Computed values

Calculations on the initial uptake of tricarbonyl(trimethylenemethane)ruthenium with no inhibitor on monolayer-H-covered Co(0001) (fcc hollow sites) versus amorphous SiO2 with 4.1 OH per nm² (precursor pressure of 10 Pa) with transition-state theory on r²SCAN+rVV10 (no better than guessing on published processes) (remark: this method missed its lab check on sticking probabilities; first steps on ideal surfaces, not a film's selectivity; one patch of a glass that a learned potential made; the reference surface relaxed to a lower form; the slab has a lower form; this approach missed its lab check on selectivity; uptake on H-covered Co may be too low) yield a log₁₀ of the ratio of uptake rates, H-covered Co to SiO2, at 150 °C of -15.6.